DFT results

r2SCAN+rVV10 run on Sc2O3 with an amorphous structure, one triplet O2 molecule, at one cell's bottleneck, in a ring of 4 Sc and 4 O atoms, centred 1.1 Å from the nearest atom of the undisturbed glass, closest contact O to Sc 2.21 Å, at the transition state (remark: a learned potential made the glass; bonds of the glass change; the search can miss sites where the gas takes an electron or reacts; for the intact gas, which may also react with the glass; the gas is partly an ion, which semilocal DFT favours; some of the gas's spin passes to the glass; one of the path's saddles is unconfirmed, so the barrier may be too low; a lower path may be missing) finished: harmonic wavenumber ν̃ of the highest-frequency guest mode in a rigid glass matrix = 1150 cm-1, 2nd highest harmonic normal-mode frequency of the gas species with the glass network fixed = 420 cm-1, ω_harm of the guest (3rd highest mode, fixed host) = 310 cm-1, 4th highest harmonic normal-mode frequency of the gas species with the glass network fixed = 250 cm-1, 5th highest harmonic normal-mode frequency of the gas species with the glass network fixed = 230 cm-1
r2SCAN+rVV10 run on SnO2 with an amorphous structure, one Kr atom, at one cell's bottleneck, in a ring of 5 Sn and 5 O atoms, centred 1.64 Å from the nearest atom of the undisturbed glass, closest contact Kr to O 2.59 Å, at the transition state (remark: a learned potential made the glass; bonds of the glass change) finished: harmonic wavenumber ν̃ of the highest-frequency guest mode in a rigid glass matrix = 220 cm-1, 2nd highest harmonic normal-mode frequency of the gas species with the glass network fixed = 200 cm-1
r2SCAN+rVV10 run on amorphous TiSi2O6, one Ar atom, at one cell's lowest site, centred 2.72 Å from the nearest atom of the undisturbed glass, closest contact Ar to O 2.95 Å, at rest (remark: a learned potential made the glass; bonds of the glass change; counted from a lower form of the glass) finished: harmonic wavenumber ν̃ of the highest-frequency guest mode in a rigid glass matrix = 160 cm-1, 2nd highest harmonic normal-mode frequency of the gas species with the glass network fixed = 100 cm-1, ω_harm of the guest (3rd highest mode, fixed host) = 60 cm-1